Crystal & Space group & System & Method & Mean distance from C to 3 Mo neighbours (for the defect's C) [Å] \\
\hline
2H-molybdenum(IV) sulfide & P6$_3$/mmc & carbon incorporated on the sulfur sublattice neighboring a missing sulfur atom (CS–VS), 2H, expt. lattice, q = 0, defect point group C_3v & RPBE & 1.967 \\